Si2GeSn in Ama2, (100) surface, 10.0 Å film, hydrogen-capped
functional: HSE06 hybrid DFT
calculated band gap: 1.39 eV

AlB2-type scandium diboride
functional: DFT-LDA
DOS within ~0.4 eV of E_F: 0.296 states/eV per atom

BaMnCO3F2 in P63/m, Cl substituting for O, 1 in 18
functional: r²SCAN+rVV10
ΔE_sub: 5.08 eV

Pd2La2SiAs in P-6m2, (11-20)-oriented surface, film 10.7 angstroms in thickness
functional: DFT (PBEsol)
surface energy per unit area: 1.37 J m-2

Al2AsSb in P3m1, (11-20)-oriented surface, film 10.4 angstroms in thickness
functional: HSE06 hybrid DFT
ionization energy: 5.40 eV

Sn6Au2Pd in C2/m, (100)-oriented surface, film 10.1 angstroms in thickness
functional: vdW-DF-cx
electron work function: 4.22 eV

Ir3Ru in P4/mmm, Ir-site Au (Au_Ir) (next to 8 Ir and 4 Ru), 1 of 24 replaced
functional: r²SCAN+rVV10
DOS within ~0.4 eV of E_F: 0.883 states/eV per atom

BiAgF4 in P4/mmm
functional: DFT (PBEsol)
isotropic shear modulus μ (Hill approximation): 23.57 GPa
VRH-averaged elastic modulus E: 64.39 GPa
C11: 136.8 GPa
C12: 69.55 GPa
C13: 53.56 GPa

ZrAg2Cl6 in R-3, (0001)-oriented surface, film 17.5 angstroms in thickness
functional: HSE06 hybrid DFT
surface energy per unit area: -0.01 J m-2

BiCuO3, (001)-oriented film, about 13 Å thick, orientation given in the ordered crystal's axes, with phosphorus in place of the outermost bismuth
functional: HSE06 hybrid DFT
calculated E_g (direct): 1.070 eV

Pt3Pd3Cr2 in Fmmm
functional: r2SCAN meta-GGA
E_form: -0.25 eV atom⁻¹

TaNa2CsSe2S2 in Fmm2
functional: MACE-MPA-0 (machine-learned potential)
bulk elastic modulus: 16 GPa

AlCuCo in F-43m
functional: r2SCAN meta-GGA
DOS within ~0.4 eV of E_F: 1.067 states/eV per atom

Al2SrTe4 in Cccm, neutral Te vacancy (V_Te) (site 2 of 2), 28-atom supercell, referenced to the pure elements
functional: r2SCAN meta-GGA
formation energy: 2.96 eV

Zr12HfMg3 in P4/mmm, Mg-site Cu (Cu_Mg) (site 1 of 2), 1 of 6 replaced
functional: HSE06 hybrid DFT
ΔE_sub: 0.34 eV

ScSbSeTe2 in C2/m, neutral antisite Te on the Se sublattice (Te_Se) (next to 6 Sb), 30-atom supercell, referenced to the pure elements
functional: r²SCAN+D3(BJ)
formation energy: 0.54 eV